DFT results

PBE predicts that neutral antisite Sb on the P sublattice (site 3 of 3) in Ga5AlP3Sb3 (P3m1, #156) (36-atom cell) has an average outward displacement of the defect's nearest neighbors of 0.203 angstrom and a maximum host-atom displacement of 0.260 angstrom.
PBEsol gives neutral antisite Pb on the Se sublattice in Pb3S2Se (P-3m1, #164) (36-atom cell) an average outward displacement of the defect's nearest neighbors of 0.074 angstrom and a maximum host-atom displacement of 0.082 angstrom.
PBE gives a neutral Li-on-Si antisite in LiSiNO (Pca21) (32-atom cell) an average outward displacement of the defect's nearest neighbors of 0.185 angstrom and a maximum host-atom displacement of 0.322 angstrom.
PBE predicts that a neutral vacancy on the Ge sublattice (site 1 of 4) in Ge2SiN4 (Pm, #6) (42-atom cell) has an average outward displacement of the defect's nearest neighbors of 0.021 angstrom and a maximum host-atom displacement of 0.285 angstrom.
PBEsol gives neutral antisite In on the Al sublattice (site 1 of 2) in InAlBN3 (Cm, #8) (36-atom cell) an average outward displacement of the defect's nearest neighbors of 0.202 angstrom and a maximum host-atom displacement of 0.300 angstrom.
PBEsol predicts that a neutral vacancy on the C sublattice in Ti3CN2 (P-3m1, #164) (48-atom cell) has an average outward displacement of the defect's nearest neighbors of 0.072 angstrom and a maximum host-atom displacement of 0.075 angstrom.
PBEsol gives a neutral vacancy on the Si sublattice (site 5 of 9) in Ge5Si9 (R3m, #160) (42-atom cell) an average outward displacement of the defect's nearest neighbors of -0.366 angstrom and a maximum host-atom displacement of 0.417 angstrom.
r2SCAN gives a neutral vacancy on the P sublattice (next to 2 In and 4 Y) in Y3InP4 (Pm-3m, #221) (32-atom cell) an average outward displacement of the defect's nearest neighbors of 0.071 angstrom and a maximum host-atom displacement of 0.116 angstrom.
LDA predicts that a neutral vacancy on the Ge sublattice (next to 4 Si) in GeSi2 (P3m1, #156) (36-atom cell) has an average outward displacement of the defect's nearest neighbors of -0.618 angstrom and a maximum host-atom displacement of 2.405 angstrom.
PBEsol gives a neutral Ga vacancy in GaInAsSb (Pmm2) (32-atom cell) an average outward displacement of the defect's nearest neighbors of -0.347 angstrom and a maximum host-atom displacement of 0.521 angstrom.
PBE gives a neutral Ga-on-In antisite (site 2 of 3) in In3Ga4AlP8 (Pm) (32-atom cell) an average outward displacement of the defect's nearest neighbors of -0.120 angstrom and a maximum host-atom displacement of 0.135 angstrom.
PBE gives a neutral vacancy on the Ga sublattice in InGaO3 (R32, #155) (40-atom cell) an average outward displacement of the defect's nearest neighbors of 0.193 angstrom and a maximum host-atom displacement of 0.237 angstrom.
PBE predicts that a neutral vacancy on the N sublattice (site 2 of 3) in Nb8CN7 (P-3m1, #164) (32-atom cell) has an average outward displacement of the defect's nearest neighbors of 0.004 angstrom and a maximum host-atom displacement of 0.050 angstrom.
r²SCAN+D3(BJ) predicts that a neutral vacancy on the Mo sublattice (site 4 of 4) in Mo4SSe7 (P3m1, #156) (36-atom cell) has an average outward displacement of the defect's nearest neighbors of 0.086 angstrom and a maximum host-atom displacement of 0.237 angstrom.
PBE+D3(BJ) gives a neutral vacancy on the W sublattice (site 2 of 2) in W3MoSe8 (P-6m2, #187) (36-atom cell) an average outward displacement of the defect's nearest neighbors of -0.039 angstrom and a maximum host-atom displacement of 0.048 angstrom.
PBEsol predicts that a neutral S vacancy (next to 4 Zn) in CdHgZn2S4 (P3m1) (32-atom cell) has an average outward displacement of the defect's nearest neighbors of -0.062 angstrom and a maximum host-atom displacement of 0.643 angstrom.
PBE predicts that a neutral vacancy on the O sublattice (site 2 of 2) in SiO2 (Pna2_1, #33) (24-atom cell) has an average outward displacement of the defect's nearest neighbors of -0.308 angstrom and a maximum host-atom displacement of 0.579 angstrom.
PBE gives a neutral vacancy on the La sublattice in A-La2O3 (under +2% of biaxial strain in the (0001) plane, 30-atom cell) an average outward displacement of the defect's nearest neighbors of 0.358 angstrom and a maximum host-atom displacement of 0.938 angstrom.
PBEsol gives a neutral vacancy on the O sublattice (site 3 of 5) in SrTiGeO5 (P2_1/c, #14) (32-atom cell) an average outward displacement of the defect's nearest neighbors of -0.006 angstrom and a maximum host-atom displacement of 0.274 angstrom.
PBE predicts that a neutral vacancy on the Ga sublattice (site 1 of 3) in Ga7Te10 (R32, #155) (34-atom cell) has an average outward displacement of the defect's nearest neighbors of 0.151 angstrom and a maximum host-atom displacement of 1.430 angstrom.
PBE gives a neutral vacancy on the vanadium sublattice in Nb2VCN2 (I4/mmm, #139) (30-atom cell) an average outward displacement of the defect's nearest neighbors of 0.053 angstrom and a maximum host-atom displacement of 0.122 angstrom.
PBE gives a neutral vacancy on the Si sublattice in V6PtSi (Pm-3, #200) (32-atom cell) an average outward displacement of the defect's nearest neighbors of 0.047 angstrom and a maximum host-atom displacement of 0.065 angstrom.
PBE gives a neutral vacancy on the Ta sublattice in TiTaSi4 (F222, #22) (36-atom cell) an average outward displacement of the defect's nearest neighbors of -0.076 angstrom and a maximum host-atom displacement of 0.202 angstrom.
PBEsol predicts that a neutral vacancy on the Ti sublattice (3-fold site) in MnTi2SnO6 (R3, #146) (40-atom cell) (remark: doubtful: the result may have an error that comes from the set-up or the analysis) has an average outward displacement of the defect's nearest neighbors of 0.353 angstrom.